rev-vdW-DF2 gives an ordered monolayer of the sulfonic acid C18H38O3S (R-SO3H → RSO3* + ½ H2, R = octadecyl) on unmodified iridium (111) (5.24 molecules per nm², 1 per cell) (remark: not checked against measurements) a work function of the uncoated surface of 5.79 eV.
BEEF-vdW on rev-vdW-DF2 geometries gives an ordered monolayer of the amine C10H6F17N (R-NH2 → RNH2*, R = 1H,1H,2H,2H-perfluorodecyl) on unmodified titanium (0001) (2.25 molecules per nm², 1 per cell) (remark: not checked against measurements; r2SCAN+rVV10's magnetism here may be an artefact) a work function of the uncoated surface of 4.53 eV.
r²SCAN+rVV10 on rev-vdW-DF2 geometries gives an ordered monolayer of the sulfonic acid C12H26O3S (R-SO3H → RSO3* + ½ H2, R = dodecyl) on unmodified aluminum (111) (3.63 molecules per nm², 1 per cell) (remark: not checked against measurements) a work function of the uncoated surface of 4.17 eV.
optB88-vdW on rev-vdW-DF2 geometries predicts that an ordered monolayer of the alkyne C10H18 (R-C≡CH → RCC* + ½ H2, R = octyl) on unmodified platinum (111) (3.75 molecules per nm², 1 per cell) (remark: not checked against measurements; noisy by about 0.05 eV) has a work function of the uncoated surface of 6.00 eV.
BEEF-vdW on rev-vdW-DF2 geometries gives an ordered monolayer of the carboxylic acid C12H24O3 (R-COOH → RCOO* + ½ H2, R = 11-hydroxyundecyl) on unmodified tantalum (110) (4.35 molecules per nm², 1 per cell) (remark: not checked against measurements) a work function of the uncoated surface of 5.01 eV.
optB88-vdW on rev-vdW-DF2 geometries gives an ordered monolayer of the carboxylic acid C7H5F9O2 (R-COOH → RCOO* + ½ H2, R = 1H,1H,2H,2H-perfluorohexyl) on pristine NiAl(110) (2.47 molecules per nm², 2 per cell) (remark: not checked against measurements; noisy by about 0.05 eV) a work function of the uncoated surface of 4.88 eV.
optB88-vdW on rev-vdW-DF2 geometries predicts that an ordered monolayer of the alcohol C10H5F17O (R-OH → RO* + ½ H2, R = 1H,1H,2H,2H-perfluorodecyl) on pristine TiN(100) (3.74 molecules per nm², 2 per cell) (remark: not checked against measurements; noisy by about 0.05 eV) has a work function of the uncoated surface of 3.19 eV.
r²SCAN+rVV10 on rev-vdW-DF2 geometries predicts that an ordered monolayer of the carboxylic acid C7H6O2 (R-COOH → RCOO* + ½ H2, R = phenyl) on clean Ta-terminated θ-TaN(0001) (3.36 molecules per nm², 1 per cell) (remark: not checked against measurements) has a work function of the uncoated surface of 5.24 eV.
optB88-vdW on rev-vdW-DF2 geometries predicts that an ordered monolayer of the amine C6H7N (R-NH2 → RNH2*, R = phenyl) on bare Ni(111) (3.21 molecules per nm², 1 per cell) (remark: not checked against measurements; noisy by about 0.05 eV) has a work function of the uncoated surface of 5.38 eV.